{"formula": "NbH", "sg": "Cccm", "case": "(001) surface, ending in Nb over H", "xc": "r2SCAN", "workfunction [eV]": 4.6}
{"formula": "SrLaMnTaO6", "sg": "Pc", "case": "(010) surface, ending in O over O, from the bulk band edges", "xc": "HSE06", "EA [eV]": 1.7}
{"formula": "LaYTe₃", "sg": "Cmcm", "case": "Pr-for-La substitution (Pr_La), defect formation energy minimized over growth conditions", "xc": "r2SCAN+rVV10 with HSE06 band edges", "ΔHf (EF = E_VBM + Eg/2) [eV]": 0.06}
{"formula": "Cu₂ZnSiTe₃S", "sg": "Cm", "case": "H at an interstitial site (Hᵢ)", "xc": "r2SCAN with HSE06 band edges", "ε(-/+) − Ev [eV]": 0.32, "Ec − ε(-/+) [eV]": 0.79}
{"formula": "BiSb₃Se₆", "sg": "P2₁/m", "case": "Sb antisite on the Bi site (Sb_Bi), defect formation energy minimized over growth conditions", "xc": "r2SCAN+rVV10 with HSE06 band edges", "ΔHf (EF = E_VBM + Eg/2) [eV]": 0.02}
{"formula": "ordered AgAlTe₁.₅Se₀.₅ (110) surface", "sg": "C2", "case": "outermost layer Se, subsurface Al and, on the other side, outermost layer Ag, subsurface Te", "xc": "r2SCAN+rVV10", "average surface energy of the two slab faces [J m⁻²]": 0.45, "mean tensile surface stress averaged over in-plane directions [N/m]": 0.0}
{"formula": "Ba₅Sr₄ (101) surface", "sg": "I4/mmm", "case": "outermost layer BaSr₂, subsurface Ba₂Sr and, on the other side, outermost layer Ba₂Sr, subsurface Ba₂Sr", "xc": "r2SCAN", "average surface energy of the two slab faces [J m⁻²]": 0.35, "mean tensile surface stress averaged over in-plane directions [N/m]": 0.3}
{"formula": "Sm₂Ti₂O₅S₂", "sg": "I4/mmm", "case": "O antisite on the S site (O_S)", "xc": "r2SCAN with HSE06 band edges", "remark": "4f levels left out", "ε(0/+) − Ev [eV]": 0.02, "Ec − ε(0/+) [eV]": 1.95}